Calculated properties

[DD-RSH-CAM] rutile MgF2 (P42/mnm), Sb on Mg's site: r_min(Sb–F), charge state q = -1 = 2.22 Å, Sb displacement from the ideal lattice site, charge state -1 = 0.02 Å, r_min(Sb–F), charge state q = -2 = 2.05 Å, Sb displacement from the ideal lattice site, charge state -2 = 1.02 Å, r_min(Sb–F), charge state q = -3 = 2.13 Å, Sb displacement from the ideal lattice site, charge state -3 = 1.14 Å